Computed values

When ScZrAs2 (I4_1/amd, tetragonal) is calculated with DFT-r2SCAN, the real part of the dielectric constant at a wavelength of 633 nm is 6.9 and the imaginary dielectric function ε_2(633 nm) is 9.0.

We ran r²SCAN+rVV10 on Sn4BiSb5 (I4/mmm, tetragonal) and found that its real part of the dielectric constant at a wavelength of 633 nm is -38 and its imaginary dielectric function ε_2(633 nm) is 21.

We ran DFT-r2SCAN on V2PtN (P6_3/mmc, hexagonal) and found that its real part of the dielectric constant at a wavelength of 633 nm is 0.24 and its imaginary dielectric function ε_2(633 nm) is 42.

We ran DFT-r2SCAN on MgRhAu2 (P4/mmm, tetragonal) and found that its real part of the dielectric constant at a wavelength of 633 nm is -3.4 and its imaginary dielectric function ε_2(633 nm) is 20.

We ran r²SCAN+rVV10 on BaSr3Cu4 (P3m1) and found that its real part of the dielectric constant at a wavelength of 633 nm is -9.9 and its imaginary dielectric function ε_2(633 nm) is 7.4.

When La3Se5 (P6_3/mcm, hexagonal) is calculated with r²SCAN+rVV10, the real part of the dielectric constant at a wavelength of 633 nm is 8.1 and the imaginary dielectric function ε_2(633 nm) is 0.75.

When NiPd3Sb2 (Ibam) is calculated with DFT-r2SCAN, the real part of the dielectric constant at a wavelength of 633 nm is -6.4 and the imaginary dielectric function ε_2(633 nm) is 12.

When Mg5Ag (Cm, monoclinic) is calculated with DFT-r2SCAN, the real part of the dielectric constant at a wavelength of 633 nm is -34 and the imaginary dielectric function ε_2(633 nm) is 15.

We ran DFT-r2SCAN on La6Au5In (Immm, orthorhombic) and found that its real part of the dielectric constant at a wavelength of 633 nm is -6.5 and its imaginary dielectric function ε_2(633 nm) is 17.

We ran DFT-r2SCAN on Ca2Ag3Zn2 (C2/m, monoclinic) and found that its real part of the dielectric constant at a wavelength of 633 nm is -12 and its imaginary dielectric function ε_2(633 nm) is 10.

We ran r²SCAN+rVV10 on PmTbIn2Te4 (P2/m, monoclinic) and found that its real part of the dielectric constant at a wavelength of 633 nm is 16 and its imaginary dielectric function ε_2(633 nm) is 2.9.

When Ag3Zn2Al (Cmmm, orthorhombic) is calculated with DFT-r2SCAN, the real part of the dielectric constant at a wavelength of 633 nm is -7.5 and the imaginary dielectric function ε_2(633 nm) is 20.